Calculated properties

We ran r2SCAN on CuMn$_2$Ti$_6$V$_6$ (space group Fmmm, #69) and found that its DOS within ~0.4 eV of E$_F$ is 1.157 states/eV per atom and its mixing enthalpy with respect to I4/mmm Ti$_2$V$_2$Mn and I4/mmm Ti$_2$V$_2$Cu is 5.644 meV per atom.
We ran HSE06+D3(BJ) on Sn2Pt2S5Se3 (space group Pm) and found that its theoretical max. energy gap near E$_F$ is 1.124 eV and its theoretical energy separation between the highest filled and lowest empty states is 1.124 eV.
We ran PBEsol+U on the (100) surface of Cs2UO4 (space group I4/mmm) (4.4 Å film) and found that its electron affinity (EA) is 1.28 eV.
When a (100) slab of Al$_2$Au$_2$Sr (thickness ≈ 9 Å, indices referred to the ordered cell, Ga substituted for the outermost Al) is calculated with r2SCAN, the DOS within ~0.2 eV of E$_F$ is 0.643 states/eV per atom.
When the point defect Sb$_{Nb}$ (8-fold site) in gamma-Nb$_5$Si$_3$ (1 out of 20) is calculated with rev-vdW-DF2, the DOS within ~0.4 eV of E$_F$ is 0.712 states/eV per atom.
We ran MACE-MPA-0 (machine-learned potential) on MnNiSn$_4$ (space group I422, #97) and found that its mixing enthalpy with respect to I4/mcm NiSn$_2$ and I4/mcm MnSn$_2$ is 12.44 meV per atom.
When a neutral Sc vacancy (14-fold site) in Sc4Zn3Al (space group R-3m) (32-atom cell) is calculated with vdW-DF-C09, the DOS within ~0.4 eV of E$_F$ is 0.786 states/eV per atom.
When the point defect Bi$_{Ge}$ in BaGeO$_5$Zr (space group C2/c, #15) (1 out of 4) is calculated with rev-vdW-DF2 (remark: doubtful: it includes the strain energy of another functional's geometry), the substitutional energy is 3.26 eV.
When the (101) surface of GdPdSb$_2$ (space group P4/nmm, #129) (8.0 Å thick layer) is calculated with HSE06, the DOS within ~0.2 eV of E$_F$ is 0.360 states/eV per atom, the spin polarization near E$_F$ is 10.24 % and the max. atomic spin moment m$_s$ is 7.139 Bohr magnetons.
We ran PET-MAD-S 1.6 (machine-learned potential) on Sr4Ca6Pd3Ir (space group P1) and found that its transverse elastic wave velocity in the polycrystal is 1.766 km/s and its Debye characteristic temperature from elastic data is 185.3 K.
We ran SevenNet-l3i5 (machine-learned potential) on As$_5$Ga$_4$In (space group I$\bar{4}$m2, #119) and found that its bulk modulus K is 57 GPa.
When the (110) surface of Ti2MoAu (space group P4/mmm) (4.5 Å film) is calculated with mBEEF, the theoretical E$_g$ is 0.00 eV.